Calculated properties

Calculations on AgSTeY (C2/m) with r²SCAN yield a lattice parameter a of 7.812 angstrom, a cell length b of 4.514 angstrom, a unit-cell edge length c of 11.97 angstrom, a mass density of 5.745 g/cc, an average nearest-neighbor distance of 2.772 angstrom and an average distance between S and its 7 nearest neighbours of 2.982 angstrom. With HSE12s, we obtain for the (11-20) CdK4MgSn2 surface (P-6m2) (10.4 Å film) an electron affinity χ of 2.57 eV. With r²SCAN+D3(BJ), we obtain for As substituting for Se (site 1 of 3) in Hg2Zn6S5Se3 (R3m) (1 in 9) (remark: doubtful: it includes the strain energy of another functional's geometry) a substitutional energy of 2.10 eV. Calculations on La8N2P4BiSb (Amm2) with HSE06 yield a calculated energy gap of 0.00 eV. Calculations on Ag4In4S5Se3 (P1) with HSE12s (remark: doubtful: it includes the strain energy of another functional's geometry) yield a formation energy referenced to the Pna21 phases of AgInS2 and AgInSe2 of 4.119 meV/atom. With rev-vdW-DF2, we obtain for a 2D form of O8Re2Zn (P-3m1) (2 layers) a cleaving energy of 0.34 J/m². With vdW-DF, we obtain for the (10-11) Ba4InZn2 surface (R-3m) (14.6 Å film) a work function Φ of 0.73 eV. With PBEsol, we obtain for the point defect Al_{Ge} in As2GeZn (P-4m2) (1 in 8) a substitutional energy of -0.49 eV. Calculations on C2Hf4N3Zr (I4mm) with HISS yield a N(E) within ~0.4 eV of EF of 0.199 states/eV per atom. Calculations on the point defect Hf_{Zr} in S3Sc2Zr (P63/mmc) (1 in 6) with PBEsol yield a N(E) within ~0.4 eV of EF of 0.454 states/eV per atom. Calculations on the point defect V_{Ag} (q = 0) in AgCo4Nb (F-43m) (24-atom cell, from the pure elements) with r²SCAN yield a formation enthalpy of 1.70 eV. With r²SCAN, we obtain for the point defect V_{In} (q = 0) (site 1 of 4) in Ga2In4P3Sb3 (P1) (36-atom cell, from the pure elements) a formation enthalpy of 2.62 eV. Calculations on the point defect Na_{Sr} (site 2 of 2) in alpha-O3SiSr (C2/c) (1 in 6) with r²SCAN yield a substitutional energy of 5.94 eV. With PET-MAD-S 1.6 (machine-learned potential), we obtain for Ag9Cu (P4/m) a V/N of 16.9 A^3/atom. Calculations on the (010) PtSeTe surface (C2/m) (4.0 Å film) with HSE06 yield a N(E) within ~0.2 eV of EF of 0.301 states/eV per atom. Calculations on a neutral Zn vacancy (site 2 of 3) in Sr4Zn3Si (Pmm2) (32-atom cell) with BEEF-vdW yield a N(E) within ~0.4 eV of EF of 0.802 states/eV per atom.